Simulation summary

Task: estimate the TASK on r2SCAN geometries result for zinc-blende SiC (3C, F-43m) with 3.7% N substitution on the C sublattice (1.8×10²¹ dopants/cm³) (neutral dopants in a periodic supercell, undoped r2SCAN lattice parameters, without SOC) (remark: not checked against measurements).
Answer: number of conduction electrons per impurity atom 1

Q: What does LAK on r2SCAN geometries give for SiGe (F-43m) with Bi on 3.12% of the Ge sites (7.3×10²⁰ cm⁻³) (ordered alloy, periodic array of neutral dopants, at the undoped r2SCAN lattice, no spin-orbit coupling) (remark: not checked against measurements)?
A: The number of conduction electrons per impurity atom is 1.

Q: What does LAK on r2SCAN geometries give for SnO2 (P42/mnm) with W on 6.25% of the Sn sites (1.7×10²¹ cm⁻³) (periodic array of neutral dopants, at the undoped r2SCAN lattice, no spin-orbit coupling) (remark: not checked against measurements; one dopant per cell can't show mixed charge states; dopant states pin the Fermi level, so the carrier count is an estimate)?
A: The number of conduction electrons per impurity atom is 0.34.

Q: What does r2SCAN give for Se-doped InAs (F-43m, 6.6×10²⁰ cm⁻³, 3.7% of As sites substituted) (non-SOC calculation, ordered array of charge-neutral dopants, undoped r2SCAN+rVV10 cell parameters) (remark: not checked against measurements)?
A: The number of conduction electrons per impurity atom is 1.

Q: What does TASK on r2SCAN geometries give for the P63mc phase of ZnO incorporating 1.2×10²¹ Hf atoms per cm³ in place of 2.78% of its Zn atoms (neutral dopants in a periodic supercell, undoped r2SCAN lattice parameters, without SOC) (remark: not checked against measurements)?
A: The number of conduction electrons per impurity atom is 2.

Q: What does r2SCAN give for Bi-doped 3C-SiC (F-43m, 4.5×10²⁰ cm⁻³, 0.926% of C sites substituted) (neutral dopants in a periodic supercell, undoped r2SCAN lattice parameters, without SOC) (remark: not checked against measurements)?
A: The number of conduction electrons per impurity atom is 1.

Q: What does LAK on r2SCAN geometries give for Bi-doped SiGe (F-43m, 8.7×10²⁰ cm⁻³, 3.7% of Ge sites substituted) (long-range-ordered alloy, regularly spaced neutral dopants, constrained to the pristine r2SCAN cell, no SO coupling) (remark: not checked against measurements)?
A: The number of conduction electrons per impurity atom is 1.

Q: What does TASK on r2SCAN geometries give for 4H-SiC:Sb (P63mc, [Sb] = 1.3×10²¹ cm⁻³, 2.78% of Si sites) (ordered array of neutral impurities on quasi-cubic (k) sites, 4 nearest-neighbor C, pure host's r2SCAN lattice, local symmetry 3m, spin-orbit coupling neglected) (remark: not checked against measurements; another form is close in energy, and other methods may prefer it)?
A: The number of conduction electrons per impurity atom is 1.

Q: What does r2SCAN give for ZnO (P63mc) with Al on 2.08% of the Zn sites (8.8×10²⁰ cm⁻³) (periodic array of neutral dopants, at the undoped r2SCAN lattice, no spin-orbit coupling) (remark: not checked against measurements)?
A: The number of conduction electrons per impurity atom is 1.

Task: estimate the TASK on r2SCAN geometries result for the P63mc phase of ZnO incorporating 2.6×10²¹ Al atoms per cm³ in place of 6.25% of its Zn atoms (neutral dopants in a periodic supercell, undoped r2SCAN lattice parameters, without SOC) (remark: not checked against measurements).
Answer: number of conduction electrons per impurity atom 1

Q: What does r2SCAN give for rhombohedral InGaZnO4 (R3m) with W substituting for 11.1% of the Ga (1.4×10²¹ dopants per cm³) (non-SOC calculation, crystal with distinct Ga and Zn layers, ordered array of charge-neutral dopants, local symmetry C_s, undoped lattice constants from r2SCAN) (remark: not checked against measurements; another form is close in energy, and other methods may prefer it; one dopant per cell can't show mixed charge states)?
A: The number of conduction electrons per impurity atom is 1.

Q: What does TASK on r2SCAN geometries give for F-43m SiGe with [Bi_Ge] = 1.5×10²¹ cm⁻³ (6.25% of Ge sites) (long-range-ordered alloy, regularly spaced neutral dopants, constrained to the pristine r2SCAN cell, no SO coupling) (remark: not checked against measurements)?
A: The number of conduction electrons per impurity atom is 1.

Task: estimate the r2SCAN result for InGaZnO4 (R3m) with Sc on 25% of the Zn sites (3.1×10²¹ cm⁻³) (crystal with Ga and Zn in separate layers, periodic array of neutral dopants, at the undoped r2SCAN lattice, no spin-orbit coupling) (remark: not checked against measurements).
Answer: number of conduction electrons per impurity atom 1

Q: What does r2SCAN give for rhombohedral InGaZnO4 (R3m) with Zr substituting for 25% of the In (3.1×10²¹ dopants per cm³) (ordered uncharged dopants in a crystal with separate gallium and zinc layers, r2SCAN-optimized lattice of the undoped material, spin-orbit effects ignored) (remark: not checked against measurements)?
A: The number of conduction electrons per impurity atom is 1.

Task: estimate the TASK on r2SCAN geometries result for 4H-SiC:Sb (P63mc, 1.56% of C sites, [Sb] = 7.6×10²⁰ cm⁻³) (neutral impurity under periodic boundary conditions, hexagonal-layer site surrounded by 4 Si, site-symmetry group 3m, cell held at the undoped r2SCAN lattice, without spin-orbit coupling) (remark: not checked against measurements; another form is close in energy, and other methods may prefer it).
Answer: number of conduction electrons per impurity atom 1

Task: estimate the LAK on r2SCAN geometries result for P6_3mc ZnO with a substitutional Mo_Zn concentration of 8.8×10²⁰ cm⁻³ (2.08% of Zn sites) (neutral dopants in a periodic supercell, undoped r2SCAN lattice parameters, without SOC) (remark: not checked against measurements; one dopant per cell can't show mixed charge states).
Answer: number of conduction electrons per impurity atom 2

Q: What does HSE06 on r2SCAN geometries give for H-doped In2O3 (Ia-3, 9.5×10²⁰ cm⁻³, 2.08% of O sites substituted) (neutral dopants in a periodic supercell, undoped r2SCAN lattice parameters, without SOC) (remark: not checked against measurements)?
A: The number of conduction electrons per impurity atom is 1 and the calculated undoped host band gap is 2.587 eV.

Q: What does LAK on r2SCAN geometries give for chlorine-doped SnO2 (P42/mnm) with [Cl_O] = 8.6×10²⁰ cm⁻³ (1.56% of that sublattice) (periodic impurities in the neutral charge state, lattice vectors from r2SCAN before doping, defect point group C_2v, SOC off) (remark: not checked against measurements; another form is close in energy, and other methods may prefer it)?
A: The number of conduction electrons per impurity atom is 1.

Q: What does HSE06 on r2SCAN geometries give for Si3Ge (P-4m2) with As on 6.25% of the Ge sites (7.5×10²⁰ cm⁻³) (ordered alloy, periodic array of neutral dopants, at the undoped r2SCAN lattice, no spin-orbit coupling) (remark: not checked against measurements)?
A: The number of conduction electrons per impurity atom is 1 and the calculated undoped host band gap is 0.908 eV.

Task: estimate the TASK on r2SCAN geometries result for Ge (Fd-3m) with Sb on 0.781% of the Ge sites (3.4×10²⁰ cm⁻³) (periodic array of neutral dopants, at the undoped r2SCAN lattice, no spin-orbit coupling, conduction band edge taken at L) (remark: not checked against measurements).
Answer: number of conduction electrons per impurity atom 1

Q: What does LAK on r2SCAN geometries give for H-doped InGaZnO4 (R3m, 1.56% of O sites, 7.7×10²⁰ cm⁻³) (crystal with Ga and Zn in separate layers, periodic array of neutral dopants, site beside 1 Ga and 3 Zn, at the undoped r2SCAN lattice, no spin-orbit coupling) (remark: not checked against measurements)?
A: The number of conduction electrons per impurity atom is 1.

Q: What does TASK on r2SCAN geometries give for S-doped GaAs (F-43m, 6.9×10²⁰ cm⁻³, 3.12% of As sites substituted) (neutral dopants in a periodic supercell, undoped r2SCAN lattice parameters, without SOC) (remark: not checked against measurements)?
A: The number of conduction electrons per impurity atom is 1.

Q: What does TASK on r2SCAN geometries give for rhombohedral InGaZnO4 (R3m) with Ti substituting for 25% of the Zn (3.1×10²¹ dopants per cm³) (ordered uncharged dopants in a crystal with separate gallium and zinc layers, r2SCAN-optimized lattice of the undoped material, spin-orbit effects ignored) (remark: not checked against measurements; one dopant per cell can't show mixed charge states; dopant states pin the Fermi level, so the carrier count is an estimate)?
A: The number of conduction electrons per impurity atom is 0.73.

Q: What does LAK on r2SCAN geometries give for c-Ge (Fd-3m) at a substitutional Sb doping level of 2.0×10²⁰ cm⁻³ (atomic fraction 0.463%) (periodic dopants in the neutral charge state, undoped r2SCAN lattice vectors, spin-orbit effects omitted, bottom of the conduction band taken at L) (remark: not checked against measurements)?
A: The number of conduction electrons per impurity atom is 1.